Formula; Functional; Remark; Work of separation [J/m²]
Fm-3m NiSi2(111) on Pnma BaSi2O5(100); r2SCAN+rVV10; this method failed a lab check: work of separation; 0.25